First-principles data

single Cu adatom on a 1-ML pseudomorphic Au overlayer on Ru(0001) by transition-state theory on PBEsol with r2SCAN+rVV10's prefactor (remark: not checked against measurements; the added element's arrangement is assumed) → rate constant k_hop(25 °C) per path, easiest direction 3.7e+10 s⁻¹, rate constant k_hop(100 °C) per path, easiest direction 8.3e+10 s⁻¹
Si(001)-(2×1)-H surface, reaction H* + H* → H2(g) (recombinative desorption; both atoms leave one Si atom) with both atoms from the first of two neighbouring top atoms that aren't dimerised (SiH-H and SiH-H), periodic surface cell, 2.36 nm² by ωB97M-V//r2SCAN+rVV10 with a CCSD(T) cluster correction (remark: not checked against measurements) → energy change of reaction, final state = separated products 1.91 eV, reaction energy to the adsorbed products, before desorption 2.12 eV
acid ionization of [Fe(C3H4N2)(H2O)5]³⁺ in water to H⁺ and the conjugate base [Fe(C3H4N2)(OH)(H2O)4]²⁺, ligand, in any protonation state: pyrazole by ωB97M-V/SMD//B3LYP-D4 with 12 explicit outer waters (remark: this method missed its lab check; the method's mean absolute error on like measurements is 1.6 log units) → −log₁₀ Ka (T = 25 °C) 1.6, ΔrG⦵(25 °C) 9.2 kJ mol⁻¹
HfO2 (hafnium oxide) (Pca21), N_O-H_i associate, charge 0, at a 3-fold site of O, C1 symmetry, local vibrational mode: the 3rd highest of 3, a bend or wag of H across its bond to N by PBEsol at r2SCAN's lattice (remark: may lie within the host's longitudinal optical band) → harmonic vibrational frequency 791 cm⁻¹
gaseous GeMe3(SiH3), name: trimethyl(silyl)germane by ωB97X-D3(BJ) → center-to-ligand Ge-C separation 1.957 angstrom, R_Ge–Si 2.371 angstrom, ∠C–Ge–C 109 degrees, bond angle ∠(C–Ge–Si) 110 degrees
β-Si3N4 (P63/m), point defect Os_Si, overall spin moment 1 μB when the defect charge is -1, 0 μB when it is -2, metastable arrangement when it is -1 by HSE06 + one-dimensional multiphonon theory (remark: one charge is never the lowest (negative U); the spin is unsure; from an extrapolated curve; other routes probably dominate; such values missed their lab check badly, and real capture can be far faster) → direct multiphonon hole capture cross-section at 300 K, charge state -2 3.7e-17 cm², direct multiphonon hole capture cross-section at 150 K, charge state -2 3.1e-17 cm², direct multiphonon hole capture cross-section at 450 K, charge state -2 6.2e-17 cm², hole capture coefficient Cp at 300 K by direct multiphonon capture, initial charge state -2 4.2e-10 cm³/s, activation energy of the hole capture cross section near 300 K for charge state -2 0.02 eV
NiSi (Pnma), free-standing 1.17 nm thick (010) film, 7 atomic layers, with 3.5 N atoms/nm² adsorbed in an ordered layer on the top face, 300 K, current along [100] by PBEsol on rescaled r2SCAN geometries (remark: not checked against measurements) → ballistic Landauer conductance per unit width at μ − EF = -0.2 eV 7.01 G₀/nm, ballistic Landauer conductance per unit width at μ − EF = -0.1 eV 6.94 G₀/nm, ballistic Landauer conductance per unit width at μ − EF = +0.1 eV 7.42 G₀/nm, ballistic Landauer conductance per unit width at μ − EF = +0.2 eV 7.88 G₀/nm
amorphous In-Ga-Zn-O (In:Ga:Zn = 2:1:2), O atom (bonded to 4 Zn; 3.07 Å from the defect) at interstitial H (charge -1; as H on metal; nearest metals Zn at 1.6 Å, In at 2.0 Å, Zn at 2.8 Å, Zn at 3.5 Å and Zn at 3.6 Å) by LAK on r2SCAN geometries (remark: such values missed their lab check; a learned potential made the glass; usually not the lowest form at this charge) → C_Q (e²qQ/h) of ¹⁷O -1.94 MHz